Computed values

Calculations on the (10-10) surface of LaZrNi2Ge2 (space group P-3m1) (ending in NiGe over LaZr) with r2SCAN yield a work function of 4.35 eV.
With r2SCAN with HSE06 band edges, we obtain for a native O interstitial (Oᵢ) in rhombohedral Sc₃GaO₆ (space group R-3) (remark: further charges may be stable) a transition level above valence band (+1/0) of 0.99 eV, a transition level below conduction band (+1/0) of 5.27 eV, a transition level above valence band (0/-2) of 2.76 eV and a transition level below conduction band (0/-2) of 3.50 eV.
Calculations on migration of the Be interstitial in bixbyite In₂O₃ (q=+2) with CCSD(T) embedded in RPA+ (remark: this method missed its lab check) yield a migration barrier (in all three dimensions) of 1.76 eV.
With r2SCAN with HSE06 band edges, we obtain for interstitial Be in Be4Te3Se (space group P-4m2) (in the growth that favours it most) (remark: further charges may be stable) a formation energy with Fermi level in mid gap of 3.52 eV.
Calculations on a neutral Fe-site vacancy (V_Fe) in tetragonal Y₂FeIr₄Ge₃ (space group P-4m2) (μ_Fe at the Fe-rich limit) with r2SCAN yield a formation energy of 0.96 eV.
With r2SCAN with HSE06 band edges, we obtain for Sc on W's site in Sc2W3O12 (space group Pbcn) (site 8d at 0.14 0.4 0.38) (remark: further charges may be stable) a transition level above valence band (-1/-3) of 3.23 eV and a transition level below conduction band (-1/-3) of 2.52 eV.
With r2SCAN, we obtain for a neutral Si vacancy in Al4SiO8 (space group C2/m) (Si-rich) a formation energy of 14.46 eV.
Calculations on a rhombohedral Cs₃Y₂Br₉(11-20) slab (space group R-3c) (terminated by 2 Br, with 2 Cs beneath) with r2SCAN+rVV10 yield an outer atoms move out from slab middle (Br) of -0.02 Å.
With r2SCAN, we obtain for a self-trapped electron polaron in monoclinic KSi₂P₃ (space group C2/c) (remark: no self-trapped carrier was found) a trapping energy of 0.00 eV.
With r2SCAN, we obtain for the (001) facet of kyanite (Al₂SiO₅) (space group P-1) (terminated by 2 O, with Al and O beneath) a filled surface states above valence top of 0.66 eV, an empty surface states below conduction bottom of 0.70 eV and a tensile surface stress averaged over directions of 2.4 N/m.
Calculations on tetragonal Cd₂SnSiP₄ (space group I-4) with r2SCAN yield a calculated least direct gap with spin-orbit coupling of 1.57 eV.
With DD-RSH-CAM, we obtain for H in an interstitial position (Hᵢ) in tetragonal La₂O₂Te (space group I4/mmm) a transition level above valence band (+1/-1) of 1.27 eV and a transition level below conduction band (+1/-1) of 1.79 eV.